AM05 run on C15 NbCr2 (space group Fd-3m, No. 227) finished: reflectance R at λ = 589 nm = 66.56 %, n(589 nm) = 4.849, extinction coefficient at 589 nm = 4.877, n(193 nm) = 0.881, extinction coefficient at 193 nm = 2.754
TASK run on MoAs2 (space group P63/mmc) finished: reflectance R at λ = 589 nm = 43.25 %, n(589 nm) = 4.338, extinction coefficient at 589 nm = 1.442, n(193 nm) = 1.596, extinction coefficient at 193 nm = 2.807
DFT-PBEsol run on monoclinic ordered YTa0.5Nb0.5O4 (space group P2/c, No. 13), 2 + 2 superlattice finished: reflectance R at λ = 589 nm = 16.29 %, n(589 nm) = 2.354, extinction coefficient at 589 nm = 0.000, n(193 nm) = 2.621, extinction coefficient at 193 nm = 0.944
rSCAN run on orthorhombic Mo-Rh-Ni compound Mo2RhNi (space group Pmmn, No. 59) finished: reflectance R at λ = 589 nm = 61.94 %, n(589 nm) = 4.314, extinction coefficient at 589 nm = 4.136, n(193 nm) = 1.011, extinction coefficient at 193 nm = 2.738
DFT-r2SCAN run on tetragonal ordered Ta0.5Nb0.5Zn2Tl (space group P4/mmm, No. 123), 2 + 2 superlattice (remark: doubtful: the k-mesh, or the interpolation on it, may be too coarse) finished: reflectance R at λ = 589 nm = 47.98 %, n(589 nm) = 4.070, extinction coefficient at 589 nm = 2.364
PBEsol+D3(BJ) run on CdHgSn2Se2 (space group Pccm), 1 + 1 superlattice finished: reflectance R at λ = 589 nm = 57.97 %, extinction coefficient at 589 nm = 3.592, n(193 nm) = 0.908, extinction coefficient at 193 nm = 1.548
LAK run on orthorhombic Ta-Co-Ni compound Ta4CoNi (space group Cmme, No. 67), 1 + 1 superlattice finished: reflectance R at λ = 589 nm = 55.39 %, n(589 nm) = 3.454, extinction coefficient at 589 nm = 3.337, n(193 nm) = 1.722, extinction coefficient at 193 nm = 2.470
AM05 run on tetragonal zirconium tantalum niobium nitride ZrTaNbN (space group P4mm, No. 99), 1 + 1 superlattice finished: reflectance R at λ = 589 nm = 58.03 %, n(589 nm) = 2.666, extinction coefficient at 589 nm = 3.460, n(193 nm) = 1.576, extinction coefficient at 193 nm = 2.329